Simulation summary

conversion of HCl and InCl2(SbH2)(H2O) to InCl3(H2O) and SbH3 in an aqueous medium, 1 M in pure H2O, no dissociation, no explicit solvent waters / LC-ωPBE-D3(BJ)/SMD//B3LYP-D4 (remark: checked against only a few measurements) / ΔrG(25 °C): -20.3 kJ mol⁻¹
the gas-phase ion-pair formation e⁻ + MoCl4 → MoCl3⁺ + Cl⁻ + e⁻ / B2GP-PLYP-D3(BJ)//ωB97X-D3(BJ) (remark: not checked against measurements) / 0 K thermochemical threshold energy: 8.84 eV
C54 TiSi2 (space group Fddd), As on Si's site / RPBE (remark: not checked against measurements) / lowest eigenvalue of the elastic dipole tensor (positive for lattice expansion): 1.1 eV / median of the three elastic dipole tensor eigenvalues (positive when the crystal tends to expand): 2.3 eV / maximum eigenvalue of the elastic dipole tensor Pij (positive = expansive): 2.6 eV
GaP (gallium monophosphide) (space group F-43m, No. 216), Y_Ga at the (111) CTB, rotational twin, defect charge q = 0 / PBEsol on rescaled r2SCAN geometries (VASP) (remark: not checked against measurements) / segregation energy at the site closest to the fault plane (negative = bound): -0.058 eV / E_seg at the most stable site near the fault, negative for binding: -0.111 eV
gas-phase pre-insertion complex of MoCl5 and SiCl2 leading to Mo(SiCl3)Cl4, multiplicity = 2 / PW6B95-D3(BJ)//ωB97X-D3(BJ) (remark: not checked against measurements) / relative enthalpy ΔH at 298 K (isolated reactants taken as zero): -55.8 kJ mol⁻¹
NiSi (nickel monosilicide) (space group Pnma, No. 62), Sb_Si / r2SCAN + defect scattering theory (remark: not checked against measurements) / Δρ0,avg/c in the dilute limit: 2.40 μΩ cm per at.% / a-axis residual resistivity per atomic percent in the dilute limit: 2.46 μΩ cm per at.% / dilute-limit defect resistivity per at.% for current along b: 2.33 μΩ cm per at.% / residual resistivity increase per at.% of defects along [001], dilute limit: 2.41 μΩ cm per at.%
gas-phase dissociative ionization e⁻ + pyrrole → C4H4N⁺ (SMILES C1=C[N]C=C1) + H + 2 e⁻ / PBE0-D3(BJ)//ωB97X-D3(BJ) (remark: a ground state's spin is unsure) / 0 K thermochemical threshold energy: 13.21 eV
gaseous TeH(NEtMe), name: (ethylmethylamido)hydridotellurium / CCSD(T)//ωB97X-D3(BJ) (remark: not checked against measurements) / vertical ionization potential: 8.28 eV / adiabatic electron affinity EA_ad (anion fragments into a weakly bound complex): 0.63 eV / anion VDE (anion is a weakly bound complex of fragments): 2.34 eV
gas-phase reaction Ga(NMe2)3 + NH3 → Ga(NH2)(NMe2)2 + HNMe2 / ωB97M(2)//PBE0-D3(BJ) (remark: not checked against measurements; the barrier from the reactants' complex may be much higher) / ΔH‡ (298 K), one step, relative to separated reactants: 2.6 kJ mol⁻¹
perovskite-type BaZrO3, equilibrium I4/mcm lattice, pseudocubic axes a, b, c from shortest to longest / LDA (remark: the same calculation in r2SCAN+rVV10 missed its lab check) / soft-mode frequency ωs in the a direction: 112 cm-1 / soft-mode wavenumber along b: 112 cm-1 / polar soft-mode frequency ωSM along c: 124 cm-1 / fractional soft-mode contribution to ε_ion along a: 0.55 / proportion of the ionic dielectric response along b arising from the soft phonon: 0.56 / soft-mode fraction of the ionic dielectric constant along c: 0.48
combined attack of H3PO4(aq) and H3O⁺(aq) that cleaves the Si–N bond in silicon nitride modeled as the cluster Si(OH)3-NH2, associative route in 1 M pre-associated etchant with 3 extra explicit solvent waters / ωB97M-V/SMD//B3LYP-D4 (remark: this method missed its lab check) / electronic energy of the reactant complex relative to the isolated reactants: -89.0 kJ mol⁻¹ / electronic energy of the Si–O bond-forming first transition state with respect to the separated reactants: -89.7 kJ mol⁻¹ / Eel(adduct intermediate) − Eel(separated reactants): -120.5 kJ mol⁻¹ / E_elec(TS2, Si–N breaking and H transfer) − E_elec(separated reactants): -79.4 kJ mol⁻¹ / electronic energy ΔE of the product complex referenced to the free reactants: -155.2 kJ mol⁻¹
bare Ru(0001) versus amorphous SiO2 with 4.1 OH per nm², initial uptake of (ethylcyclopentadienyl)(pyrrolyl)ruthenium after the inhibitor bis(dimethylamino)dimethylsilane (100 Pa; a layer with a one-molecule gap in each cell wherever it stays), precursor at 10 Pa / transition-state theory on optB88-vdW//r2SCAN+rVV10 (no better than guessing on published processes) (remark: r2SCAN+rVV10 missed its lab check on sticking probabilities; first steps on ideal surfaces, not a film's selectivity; one patch of a glass that a learned potential made; the limits are for a further step that takes 1 s or no time; the slab has a lower form; this approach missed its lab check on selectivity; uptake on Ru(0001) is rough; uptake on SiO2 is rough) / lower limit of log10 of the uptake-rate ratio Ru(0001)/SiO2 at 150 °C: 0.0 / lower limit of log10 of the uptake-rate ratio Ru(0001)/SiO2 at 250 °C: 5.1 / log10(uptake rate on Ru(0001) / uptake rate on SiO2) at 150 °C, upper limit: 10.3 / log10(uptake rate on Ru(0001) / uptake rate on SiO2) at 250 °C, upper limit: 8.4
clean Co(0001), reaction Hf(NMe2)4 → C8H23HfN4* + H* (by C-H scission; Hf(NMe2)4 = tetrakis(dimethylamido)hafnium) at a full inhibitor layer of acetic acid (bound by AcOH → C2H3O2* + ½ H2; 6.8 per nm²), surface cell area 1.47 nm² / r2SCAN+rVV10 (remark: the inhibitors move aside, over an unknown barrier) / net Bader charge of the reacting C atom at the TS: 0.50 e / net Bader charge of the reacting H atom at the TS: -0.24 e
reaction Mo(N(CH3)2)* + O* → Mo(CH3NCH2)* + OH* on Mo(110) / r2SCAN+rVV10//rev-vdW-DF2 (remark: this method puts whole depositions too far uphill) / energy change of the surface reaction, each species adsorbed on its own: 0.30 eV
one Fe atom on suspended single-layer 1H-TaS2 with one O substituting for S on the upper side / r2SCAN+rVV10 on rev-vdW-DF2 geometries (remark: not checked against measurements; the path crosses beside the opening; assumes that the spin changes freely; noisy, as this method makes the sheet falsely magnetic) / top-to-bottom penetration barrier (Eb) from the as-landed adsorbed state: 2.69 eV / Ea for penetration of the sheet from below, from the landing site: 2.82 eV / Eb for penetration through the sheet, from the most stable site: 2.27 eV
4H-carborundum (space group P6_3mc, No. 186), B_i, 4H phase at 300 K, 1 × 10^20 cm^-3 of defects with charge +1, in the relaxation time approximation, ignoring scattering by free carriers / PBEsol (partly with r2SCAN force constants) + T-matrix and Boltzmann transport (remark: the same calculation in r2SCAN missed its lab check on dopants that give free carriers; the defect's scattering is probably a little low; from a small supercell, whose images affect the defect strongly) / cut-off frequency below which phonon modes account for 50% of the lattice heat conduction: 3.7 THz / mean free path below which phonons carry 50% of the heat: 1100 nm
GaAs (space group F-43m), C on As's site at the intrinsic stacking fault on (111), charge -1, relative to its site in the bulk on the polar fault's lower-energy side / r2SCAN (VASP) (remark: not checked against measurements; uncertain by about 0.005 eV from the potential step across the fault) / site energy E_site in hexagonal (ABA) stacking at a distance of 0.4 Å from the central plane of the fault in the anion-face direction: 0.064 eV / E_site at d = 2.9 Å from the fault center (cation-face side, hexagonal layer): 0.052 eV / site energy at 3.7 Å from the fault center toward the anion face (cubic stacking): 0.015 eV / site energy at 10.2 Å from the fault center toward the anion face (cubic stacking): 0.000 eV
α-cristobalite SiO2(101) with a single-silanol density of 4.9 × 10^14 cm⁻², etch step (*O)3SiH + H2O(g) → (*O)2SiH(OH) + *OH (H2O breaking the Si-O back bond), 1.63 nm² supercell / RPBE//r2SCAN+rVV10 (remark: r2SCAN+rVV10 missed its lab check on barriers) / activation energy from the adsorbed state: 1.90 eV / saddle-point energy relative to the separated reactants: 1.54 eV / reverse activation barrier, Ea,rev: 0.51 eV
Si(100)-(2×1), with one OH and one H on each dimer, and every OH on the same side of the row, reaction O-H* + InMe3 → O-InMe2* + CH4 (first ligand exchange), 1.18 nm² cell / transition-state theory on HSE06-D3(BJ)//r2SCAN+rVV10 with a ωB97M-V cluster correction (remark: r2SCAN+rVV10 missed its lab check on barriers) / log_10 k(300 °C) for barrier crossing by the adsorbed reactant (k in s⁻¹): 8.0 / log_10 k(400 °C) for barrier crossing by the adsorbed reactant (k in s⁻¹): 8.9
m-hafnium(IV) oxide, Hf_i, charge -1, spin 1/2, about C1 symmetry, nucleus: Hf with 7 O at 2.12 to 2.28 Å and 1 Hf at 2.65 Å, 2.65 Å from the atom with the most spin / DD-PBE0 on HSE06 geometries (remark: hardly checked against measurements for such a metal; the orbital term is left out, and may be large; the isotropic part lacks core polarization) / isotropic component of the ¹⁷⁷Hf hyperfine tensor: 69.1 MHz / axial hyperfine constant b of hafnium-177 with A∥ = a + 2b: 11.2 MHz
surface reaction CH2CHCO(ads) + O(ads) → CHCHCO(ads) + OH(ads) on Rh(111) / optB88-vdW//rev-vdW-DF2 (remark: not checked against measurements) / energy change of the surface reaction, each species adsorbed on its own: 0.35 eV
the reaction star-C4* → CCC* + C* on Co/Si-terminated CoSi(100), star-C4: three bare carbon atoms around a fourth / harmonic transition-state theory on r2SCAN+rVV10//rev-vdW-DF2 (remark: the same calculation in rev-vdW-DF2 missed its lab check on barriers; the surface itself rearranges; the slab's lower magnetic state isn't used) / log10 kb (s⁻¹ per site, unit coverages) at 300 °C: 1.4
AlCl3/Cu(100), clean surface, undissociated, 0.99 molecules/nm² / vdW-DF2 (remark: the same calculation in r2SCAN+rVV10 missed its lab check) / binding energy relative to ½ Al2Cl6 (negative = more stable than ½ Al2Cl6): -0.35 eV
Al(111)/w-Al0.67Sc0.33N(0001)/Al(111) capacitor in short circuit, 8 cation planes thick, ordered alloy with zigzag chains of the rarer cation, fcc Al strained to fit the film, abrupt single-domain model, with 1/3 O added for each outermost cation at its top interface, polarized toward the top interface / TASK on r2SCAN+rVV10 geometries (remark: not checked against measurements; an electrode reconstructed; an electrode reconstructed in the reference capacitor) / change in conduction band offset at the top electrode relative to the stoichiometric interface: -0.42 eV